compound  system  theory  remark  result
amorphous HfO2 with 6.7 OH per nm²  surface Hf atom (bonded to 6 O; 3.3 Å below the surface's top heavy atom; one of 4 alike)  r2SCAN ΔSCF on r2SCAN+rVV10 geometries  its lab check passed, but had no case like this; one small patch, and a learned potential made the glass; its calibration, in a metal, may not carry over; less sure for a transition metal in a compound  core-level Hf 4f7/2 binding energy (from the vacuum level, calibrated to one measured line) 20.79 eV
α-cristobalite SiO2(101) with 4.9 single silanols per nm²  Hf atom (in C3H11HfO3Si; bonded to 3 O, and to 2 O of the surface) of the adsorbed product of the step Hf-O-H* + SiMe3(NMe2) → Hf-O-SiMe3* + HNMe2 (earlier: HfCl4 binds at O-H and loses Cl as HCl, then H2O replaces the grafted group's Cl with OH, releasing HCl (three times)), coverage 0.61 per nm²  r2SCAN ΔSCF on r2SCAN+rVV10 geometries  its lab check passed, but had no case like this; its calibration, in a metal, may not carry over; the product may have lower forms; less sure for a transition metal in a compound  core-level Hf 4f7/2 binding energy (from the vacuum level of the adsorbate-free surface, calibrated to one measured line) 22.61 eV
a-InGaZnO₄ with OH coverage of 6.9 nm⁻²  Hf atom (in Cl2Hf; bonded to 2 Cl, and to 2 O of the surface) of the adsorbed product of the step O-H* + O-HfCl3* → (O)2HfCl2* + HCl (earlier: HfCl4 binds at O-H and loses Cl as HCl), θ = 0.86 nm⁻²  PBEsol ΔSCF on r2SCAN+rVV10 geometries  its lab check passed, but had no case like this; one small patch, and a learned potential made the glass; the surface is metastable, as it has a lower form; its calibration, in a metal, may not carry over; the product may have lower forms; less sure for a transition metal in a compound  core-level Hf 4f7/2 binding energy (from the vacuum level of the adsorbate-free surface, calibrated to one measured line) 20.53 eV
(111) surface of iridium with 25% of its fcc hollows occupied by oxygen in a 2×2 superstructure  Hf atom (bonded to 3 N and 5 C, and to O of the surface) of intact adsorbed HfCp(NMe2)3, θ = 0.98 nm⁻²  r2SCAN ΔSCF on r2SCAN+rVV10 geometries  its lab check passed, but had no case like this; its calibration, in a metal, may not carry over; less sure for a transition metal in a compound  core-level Hf 4f7/2 binding energy (from the Fermi level, calibrated to one measured line) 15.53 eV
Cu(111) (clean surface)  Hf atom (bonded to 4 I, and to 4 Cu of the surface) of intact adsorbed HfI4, θ = 1.14 nm⁻²  PBEsol ΔSCF on r2SCAN+rVV10 geometries  its lab check passed, but had no case like this; its calibration, in a metal, may not carry over; less sure for a transition metal in a compound  core-level Hf 4f7/2 binding energy (from the Fermi level, calibrated to one measured line) 15.64 eV
Mo(110), with half a layer of O in threefold hollows (2×1)  Hf atom (bonded to 4 Br, and to 2 O of the surface) of intact adsorbed HfBr4, coverage 0.89 per nm²  RPBE ΔSCF on r2SCAN+rVV10 geometries  its lab check passed, but had no case like this; partly dissociated, with a bond stretched by over 18%; its calibration, in a metal, may not carry over; less sure for a transition metal in a compound  core-level Hf 4f7/2 binding energy (from the Fermi level, calibrated to one measured line) 16.14 eV
Ge(100)-(2×1), with one OH and one H on each dimer, and every OH on the same side of the row  Hf atom (in Cl3Hf; bonded to 3 Cl, and to 2 O of the surface) of the adsorbed product of the step O-H* + HfCl4 → O-HfCl3* + HCl, coverage 0.78 per nm²  r2SCAN ΔSCF on r2SCAN+rVV10 geometries  its lab check passed, but had no case like this; its calibration, in a metal, may not carry over; the product may have lower forms; less sure, as electrons probably drifted into a level that the hole pulls down; less sure for a transition metal in a compound  core-level Hf 4f7/2 binding energy (from the vacuum level of the adsorbate-free surface, calibrated to one measured line) 21.40 eV
β-Si3N4(0001) with 6.0 NH2 and 6.0 NH per nm²  Hf atom (in Cl2Hf; bonded to 2 Cl, and to 4 N of the surface) of the adsorbed product of the step N-H* + N-HfCl3* → (N)2HfCl2* + HCl (earlier: HfCl4 binds at N-H and loses Cl as HCl), coverage 0.67 per nm²  PBEsol ΔSCF on r2SCAN+rVV10 geometries  its lab check passed, but had no case like this; its calibration, in a metal, may not carry over; the product may have lower forms; less sure for a transition metal in a compound  core-level Hf 4f7/2 binding energy (from the vacuum level of the adsorbate-free surface, calibrated to one measured line) 19.72 eV
4H-SiC(0001) surface with one OH bonded to each topmost Si atom  Hf atom (in Cl3Hf; bonded to 3 Cl, and to 3 O of the surface) of the adsorbed product of the step O-H* + HfCl4 → O-HfCl3* + HCl, θ = 1.02 nm⁻²  r2SCAN ΔSCF on r2SCAN+rVV10 geometries  its lab check passed, but had no case like this; an idealized termination; its calibration, in a metal, may not carry over; the product may have lower forms; less sure for a transition metal in a compound  core-level Hf 4f7/2 binding energy (from the vacuum level of the adsorbate-free surface, calibrated to one measured line) 21.78 eV
clean α-Al₂O₃(0001)  Hf atom (bonded to 4 N, and to 3 O of the surface) of intact adsorbed Hf(NEtMe)4, θ = 0.73 nm⁻²  PBEsol ΔSCF on r2SCAN+rVV10 geometries  its lab check passed, but had no case like this; its calibration, in a metal, may not carry over; less sure for a transition metal in a compound  core-level Hf 4f7/2 binding energy (from the vacuum level of the adsorbate-free surface, calibrated to one measured line) 21.58 eV